DFT results

compound & symmetry & functional & maximum Stoner product Iχ_0 \\
\hline
eta-Zr₄Pd₂O & - & linear response in LDA & 0.71 \\
Fe₂Si₃ & P3̄m1 & linear response in LDA & 0.68 \\